DFT results

crystal & symmetry & method & result \\
\hline
Al$_2$Ca$_5$Sb & I4/mcm & r²SCAN & quadrupole coupling size (Sb) 1.47 MHz; highest NQR line (Sb) 0.441 MHz \\
AuPd$_3$Ca$_2$Si$_4$ & P$\bar{4}$m2 & r²SCAN & quadrupole coupling size (Au) 6.96 MHz; highest NQR line (Au) 3.48 MHz \\